DFT results

Calculations on Sr2Mg2Ag3AuZn2 (C2) with optB88-vdW (remark: doubtful: it includes the strain energy of another functional's geometry) yield an E_mix (ref. SrMgAg2Zn and SrMgAu2Zn, both Imm2) of -11.4 meV per atom.
Calculations on SrMgAgAuZn (C2) with optB88-vdW (remark: doubtful: it includes the strain energy of another functional's geometry) yield an E_mix (ref. SrMgAg2Zn and SrMgAu2Zn, both Imm2) of -23.32 meV per atom.